Simulation summary

Compound & System & Theory & Remark & Rate coefficient for ionization by electron impact (Maxwell–Boltzmann distribution, k_BT_e = 2 eV) [m³/s] & Rate coefficient for ionization by electron impact (Maxwell–Boltzmann distribution, k_BT_e = 3 eV) [m³/s] & Rate coefficient for ionization by electron impact (Maxwell–Boltzmann distribution, k_BT_e = 5 eV) [m³/s] & Rate coefficient for ionization by electron impact (Maxwell–Boltzmann distribution, k_BT_e = 10 eV) [m³/s] \\
\hline
gaseous BMeCl2 & name: dichloro(methyl)borane & binary-encounter-Bethe (BEB) theory on Hartree-Fock orbitals with an ωB97M-V threshold & not checked against measurements & 1.3e-16 & 1.4e-15 & 1.1e-14 & 6.7e-14 \\
gaseous InPhCl2 & name: dichloro(phenyl)indium & binary-encounter-Bethe (BEB) theory on Hartree-Fock orbitals with an ωB97M-V threshold & not checked against measurements & 5e-16 & 4.2e-15 & 2.8e-14 & 1.5e-13 \\